First-principles data

SevenNet-0 (machine-learned potential) run on GeSi5 in P21/m, (010) surface, 5.8 Å film, hydrogen-capped finished: excess energy per unit surface area vs. the bulk and free H₂ molecules = 0.028 J/m²
r²SCAN run on ordered Sn₀.₅Ge₀.₅ in #4, (100) surface plane, H-terminated 12.6 Å slab finished: excess energy per unit surface area vs. the bulk and free H₂ molecules = 0.456 J/m²
GGA-PBEsol run on SiSn in Pnnm, (100) surface, 12.0 Å film, hydrogen-capped finished: excess energy per unit surface area vs. the bulk and free H₂ molecules = 0.496 J/m²
PET-MAD-S 1.6 (machine-learned potential) run on Si in P21/m, (010) surface, 3.8 Å film, hydrogen-capped finished: excess energy per unit surface area vs. the bulk and free H₂ molecules = 0.182 J/m²